First-principles data

Mg2Zn3S2O3 in P1
functional: MACE-MPA-0+D3(BJ) (machine-learned potential)
formation energy from the elements: -1.64 eV/atom

Ag (metallic silver), (311)-cut slab, around 10 Å in thickness
functional: PBEsol
cell parameter a: 2.866 Å
cell length b: 9.504 Å
average nearest-neighbour interatomic distance: 2.803 Å
thickness between the outermost atoms: 8.342 Å

Sc2ZrS3 in P6_3/mmc, Mo at the Zr position, 1-in-6 replacement
functional: N12
N(E) within ~0.4 eV of EF: 0.517 states/eV per atom

BaAgF6 in R-3m, (11-20) surface, 7.5 Å film
functional: v2-sregTM
WF: 7.66 eV

Sc5BiSe4 in Immm, (001) face, 9.7 Å slab
functional: HSEsol
calculated band gap: 0.00 eV

Hf6PdGa2 in P-62m, (10-10) surface, 20.2 Å film
functional: r2SCAN
surface energy γ: 2.09 J m-2

FeTa2S6 in C2/m, neutral S vacancy (site 2 of 3), 27-atom cell, from the pure elements
functional: LDA
remark: doubtful: it includes the strain energy of another functional's geometry
defect formation enthalpy ΔHf: 3.03 eV

GaAl3SbPAs2 in Amm2
functional: vdW-DF3-opt2
atomic volume: 24.0 A^3/atom

Ta3WRu2 in Imma
functional: HSE06
remark: doubtful: it includes the strain energy of another functional's geometry
formation energy from the elements: -0.46 eV/atom

Ba3Ti2PbO9 in P-3m1, neutral interstitial Ba, 30-atom cell, chemical potentials of the pure elements
functional: r2SCAN
defect formation enthalpy ΔHf: 4.71 eV

BaLaAuTe3 in Cmcm, Co substituting for Au, 1 in 6
functional: HSEsol
calculated maximum bandgap in the neighbourhood of the Fermi energy: 1.228 eV
calculated energy separation between the highest filled and lowest empty states: 1.228 eV
net spin magnetic moment per cell: 2 μ_B
largest local spin magnetic moment μ_spin: 1.965 μ_B

ZrIr2In in I4/mmm, (100) face, 4.3 Å slab
functional: HSE12s+SOC
calculated band gap: 0.00 eV

TaMo2Se6 in Cm
functional: MACE-MPA-0 (machine-learned potential)
remark: doubtful: it includes the strain energy of another functional's geometry
formation energy from the elements: -0.70 eV/atom

HfTi3Bi2P2 in P3m1, (11-20) face, 3.7 Å slab
functional: PBEsol+DMFT
largest long-lived d-shell local moment in the paramagnetic state: 0.284 μ_B
maximum equal-time d-shell moment: 1.621 μ_B
mass enhancement factor: 1.254

CuGe in P6_3/mmc, (10-10) face, 13.1 Å slab
functional: r2SCAN
WF: 4.63 eV

CaCuBi2 in P4/nmm, Sb at the Bi position (8-fold site), 1-in-16 replacement
functional: PET-OMat-S (machine-learned potential)
ΔE_sub: -0.08 eV